Simulation summary

Sc2TiSnN in P4/mmm, P substituting for N, 1 in 6 by DFT (PBEsol) → average DOS within approximately ±0.4 eV of the Fermi level 0.828 states/eV per atom
Ca4SnP (101) surface in P4/mmm, 8.2 Å thick layer by DFT (PBEsol) → workfunction 2.10 eV
RuNi3Si4 in R3, neutral O interstitial, 32-atom cell, from the pure elements by DFT (PBEsol) (remark: doubtful: this method may have relaxed the cell to another structure than the given one) → formation enthalpy -0.32 eV
RbHgF2Br (010) surface in P2_1/m, 9.7 Å thick layer by DFT (LDA) (remark: doubtful: it includes the strain energy of another functional's geometry) → γ_surf 0.20 J/m²
CoPt3 in R-3m, (11-20) surface, 4.1 Å film by DFT (PBEsol) → average DOS within approximately ±0.2 eV of the Fermi level 1.457 states/eV per atom, spin polarization ratio near the Fermi energy -58.36 %, maximum atom-resolved spin moment 2.160 μ_B
InGa3B4As6Sb2 in P1 by DFT (r2SCAN) → energy of mixing ΔE_mix (reference states: In2B2As3Sb and Ga2B2As3Sb, both in space group Cm) 1.108 meV atom⁻¹
LaAuS2 in R-3m, Au-site Pt, on 1 of 7 sublattice sites by hybrid DFT (HSE06) → calculated energy gap between occupied and unoccupied states 1.551 eV, total magnetization of the cell 1 μ_B, maximum atom-resolved spin moment 0.567 μ_B
Ti5TaCo4 (110) surface in P4/mmm, 6.3 Å thick layer by EAM (force field) → γ_surf 1.68 J/m²
Hg5O4Cl2 in Ibam, O-site N, on 1 of 16 sublattice sites by hybrid DFT (HSE06) → lattice parameter a 6.224 Å, cell parameter along the b axis 11.96 Å, c-axis lattice parameter 11.70 Å, mean distance between the dopant and its 3 nearest neighbours 2.064 Å, ΔV_atom/V_atom 0.924 %
Nb2IrPd (110) surface in P4/mmm, 6.0 Å thick layer by DFT (r2SCAN) → workfunction 4.22 eV
Ag10In3SnSb2 in Pm, neutral vacant In site (next to 12 Ag), 32-atom host supercell by DFT (r2SCAN) (remark: doubtful: a label or description may not fit the structure that was computed) → average DOS within approximately ±0.4 eV of the Fermi level 0.301 states/eV per atom
TaTe2H in R3m, neutral H self-interstitial, 28-atom supercell, elemental reference states by PET-OMat-S+D3(BJ) (machine-learned potential) → formation enthalpy 1.02 eV
Hf2TiGeO8 in Pmmm, Nb substituting for Ti, 1 in 4 by AM05 (remark: doubtful: it includes the strain energy of another functional's geometry) → energy of substitution 1.51 eV
NiAuSn4 (001) surface in P2_1/c, 6.6 Å thick layer by hybrid DFT (HSE06) → calculated bandgap 0.00 eV
Ba2IrO4 (001) surface in I4/mmm, 19.8 Å thick layer by DFT (LDA) → workfunction 2.43 eV
ScTiN in Pnma by hybrid DFT (HSE06) (remark: doubtful: it includes the strain energy of another functional's geometry) → ΔHf -1.31 eV per atom
InGaZnO4 in R3m, Ga-site Ir, on 1 of 4 sublattice sites by DFT (r2SCAN) → energy of substitution 6.01 eV
Ti9FeAu17 in I4mm by WC → average DOS within approximately ±0.4 eV of the Fermi level 0.571 states/eV per atom
In2Al3P2As3 in C2 by PET-OMAD-S (machine-learned potential) → bulk modulus B 67 GPa
Ca3InGa (001) surface in Cmcm, 5.3 Å thick layer by vdW-DF-cx → workfunction 2.30 eV
CuCd2InS4 (100) surface in I-42m, 5.6 Å thick layer by DFT (r2SCAN) → electron affinity 3.77 eV
SnGe2 (001) surface in Imma, H-terminated 6.0 Å slab by hybrid DFT (HSE06) → valence band maximum below the vacuum level 4.77 eV
Hf2ZrTiN2 (010) surface in Amm2, 3.7 Å thick layer by hybrid DFT (HSE06) → calculated bandgap 0.00 eV
PtPd2Te6 (10-11) surface in R-3, 11.3 Å thick layer by DFT (r2SCAN) → average DOS within approximately ±0.2 eV of the Fermi level 0.396 states/eV per atom